Ti₂NbCo₂Al₃ (space group Pmm2, no. 25), -3.6% [100] uniaxial strain, lateral dimensions fixed
functional: DFT (PBE)
DOS within ~0.2 eV of EF: 0.909 states/eV per atom
spin polarization near the Fermi level: 11.62 %
largest local spin magnetic moment μ_spin: 0.605 Bohr magnetons
strain energy: 13.26 meV atom⁻¹
σ_uniaxial (tensile > 0): -7.500 GPa

Ni₂InAs (space group Pmn2₁, no. 31)
functional: DFT (PBE)
DOS within ~0.2 eV of EF: 0.321 states/eV per atom